crystal, symmetry, method, magnetization M [Bohr magnetons per atom]
rhombohedral ordered In0.5Al0.5F3, "R-3, no. 148", r2SCAN+rVV10, 0.00
Na2HfO3, C2/m, r2SCAN, 0.00